Computed values

According to r²SCAN ΔSCF on r²SCAN+rVV10 geometries, a surface Hf atom (bonded to 6 O, and to O of the adsorbate; 1.6 Å below the adsorbate-free surface's top heavy atom) beside the adsorbed product of the step O-Hf(C5H5)(NMe2)2* + H2O → O-Hf(C5H5)(NMe2)(OH)* + HNMe2 (earlier: HfCp(NMe2)3 binds at O-H and loses NMe2 as HNMe2) on hydroxyl-covered monoclinic HfO$_{2}$(-111) with OH densities of 2.3 nm⁻² (terminal) and 2.3 nm⁻² (bridging) (coverage 0.76 per nm²) (remark: its lab check passed, but had no case like this; its calibration, in a metal, may not carry over; the product may have lower forms; less sure for a transition metal in a compound) has a core-level Hf 4f7/2 binding energy (from the vacuum level of the adsorbate-free surface, calibrated to one measured line) of 21.50 eV.
According to r²SCAN ΔSCF on r²SCAN+rVV10 geometries, a Hf atom (in Cl2Hf; bonded to 2 Cl, and to 3 Si of the surface) of reacted HfCl4 (split into Cl2Hf (on Si) and 2 × Cl (on Si)) on clean Si(100)-p(2×2) with buckled dimers (coverage 0.85 per nm²) (remark: its lab check passed, but had no case like this; its calibration, in a metal, may not carry over; other products may be lower; less sure, as electrons probably drifted into a level that the hole pulls down; less sure for a transition metal in a compound) has a core-level Hf 4f7/2 binding energy (from the vacuum level of the adsorbate-free surface, calibrated to one measured line) of 21.02 eV.
At the HSE06 ΔSCF on r²SCAN+rVV10 geometries level, a Hf atom (in H4HfN2; bonded to 2 N, and to 3 N of the surface) of the adsorbed product of the step N-H* + N-Hf(NH2)3* → (N)2Hf(NH2)2* + NH3 (earlier: HfCl4 binds at N-H and loses Cl as HCl, then NH3 replaces the grafted group's Cl with NH2, releasing HCl (three times)) on (NH$_{2}$ + H)/AlN(10-10) (one Al-NH$_{2}$ bond per top Al, one N-H bond per top N) (coverage 1.08 per nm²) (remark: its lab check passed, but had no case like this; its calibration, in a metal, may not carry over; the product may have lower forms; less sure for a transition metal in a compound) shows a core-level Hf 4f7/2 binding energy (from the vacuum level of the adsorbate-free surface, calibrated to one measured line) of 20.05 eV.
At the HSE06 ΔSCF on r²SCAN+rVV10 geometries level, a Hf atom (bonded to 4 O, and to O of the surface) of intact adsorbed Hf(OEt)4 on hydroxylated α-Al2O3(0001), with 15.3 bridging OH per nm² (coverage 0.73 per nm²) (remark: its lab check passed, but had no case like this; its calibration, in a metal, may not carry over; less sure for a transition metal in a compound) shows a core-level Hf 4f7/2 binding energy (from the vacuum level of the adsorbate-free surface, calibrated to one measured line) of 20.87 eV.